Q: What does r2SCAN+rVV10 give for a sheet of BiScSTe2 [R3m] (1 layer) (remark: doubtful)?
A: The electron affinity is 5.04 eV.

Task: estimate the HSE06@PBE result for the (100) surface of CdZn4SSe4 [Imm2] (4.1 Å thin film).
Answer: electron affinity 3.33 eV

Q: What does HSE give for a film, in (110) orientation, of Cs2PtBr6 (with a thickness of about 8 Å)?
A: The electron affinity is 4.48 eV.

Task: estimate the GGA-PBE result for the (110) surface of antifluorite Li2O (8.2 Å thin film).
Answer: electron affinity 1.49 eV